Calculated properties

A (010)-oriented surface of orthorhombic AgAu2Pt3 (space group Amm2) (8.3 Å thick) was studied in EAM (force field), where its surface formation energy equals 1.66 J m-2.